Relaxed structures from a DFT study of the aqueous cleavage of the Si-O bond of Si(CH3)2-O in the ring Si(CH3)2O(SiH2O)3 (a cluster model of a low-k organosilicate) by OH⁻; 3 further explicit waters

They can include metastable forms and fragments. Learned potentials proposed many of the starting structures.

The reactants' complex (2 C, 19 H, 8 O and 4 Si atoms, charge -1, singlet), relaxed in B3LYP-D4 in a continuum of water:
33
pbc="F F F"
C 2.929 -0.274 -0.24
Si 1.365 -0.273 0.738
C 1.592 -0.627 2.542
O 0.635 1.208 0.557
Si -0.507 2.156 1.257
O -1.656 1.247 1.983
Si -2.706 -0.006 1.977
O -1.974 -1.376 1.468
Si -1.042 -2.219 0.423
O 0.341 -1.405 0.082
O 1.192 2.351 -2.139
O 0.763 -1.655 -2.863
O -2.214 0.559 -1.206
O -0.484 0.623 -3.165
H 3.624 0.485 0.153
H 2.737 -0.053 -1.3
H 3.42 -1.258 -0.173
H 2.247 0.129 3.004
H 0.629 -0.621 3.078
H 2.057 -1.617 2.684
H -1.097 3.016 0.216
H 0.127 2.966 2.319
H -3.874 0.298 1.128
H -3.118 -0.229 3.378
H -0.696 -3.493 1.088
H -1.764 -2.46 -0.839
H 1.159 2.078 -1.207
H 0.275 -0.783 -3.039
H 0.544 1.714 -2.588
H 0.758 -1.717 -1.893
H -2.823 -0.166 -1.401
H -1.572 0.574 -1.992
H -0.869 0.829 -4.029

The products' complex (2 C, 19 H, 8 O and 4 Si atoms, charge -1, singlet), relaxed in B3LYP-D4 in a continuum of water:
33
pbc="F F F"
C 2.147 -1.712 0.792
Si 1.986 -0.056 -0.032
C 3.584 0.593 -0.708
O 1.453 1.011 1.127
Si 0.299 1.99 1.713
O -1.107 1.166 1.96
Si -1.706 -0.183 2.692
O -1.512 -1.495 1.746
Si -1.815 -2.116 0.229
O -1.449 -1.07 -0.924
O 0.905 -0.103 -1.274
O -1.892 -0.918 -3.556
O -2.534 1.365 -0.779
O -0.326 2.163 -2.356
H 2.471 -2.481 0.073
H 2.891 -1.666 1.605
H 1.188 -2.03 1.23
H 3.437 1.575 -1.186
H 4 -0.097 -1.46
H 4.328 0.711 0.097
H 0.772 2.523 3.009
H -0.014 3.075 0.764
H -3.142 0.067 2.931
H -0.971 -0.419 3.952
H -3.259 -2.486 0.213
H -1.003 -3.361 0.169
H -0.011 -0.523 -1.115
H -1.553 -0.032 -3.752
H -1.75 -1.02 -2.575
H -2.166 0.436 -0.827
H -2.332 1.643 0.129
H -1.154 2.028 -1.844
H 0.235 1.42 -2.043

An intermediate (2 C, 19 H, 8 O and 4 Si atoms, charge -1, singlet), relaxed in B3LYP-D4 in a continuum of water:
33
pbc="F F F"
C 2.206 0.96 0.78
Si 0.497 0.191 0.989
C 0.287 -1.416 1.95
O -0.757 0.979 0.141
Si -1.14 1.28 -1.404
O 0.133 1.896 -2.252
Si 1.552 1.613 -3.014
O 2.114 0.115 -2.68
Si 1.806 -1.208 -1.724
O 0.699 -0.885 -0.608
O -1.526 -2.418 -0.744
O -3.463 -1.148 0.887
O 0.043 1.148 2.463
O -2.44 0.336 3.061
H 2.568 1.403 1.72
H 2.961 0.238 0.434
H 2.162 1.772 0.034
H -0.678 -1.886 1.704
H 0.318 -1.264 3.039
H 1.072 -2.135 1.669
H -2.177 2.337 -1.4
H -1.647 0.092 -2.124
H 2.533 2.616 -2.551
H 1.343 1.72 -4.475
H 3.118 -1.613 -1.16
H 1.311 -2.281 -2.624
H -0.704 -1.858 -0.719
H -2.736 -1.554 0.366
H -1.879 -2.291 -1.637
H -1.521 0.68 2.862
H -0.031 2.094 2.27
H -2.994 1.127 3.132
H -3.031 -0.641 1.61
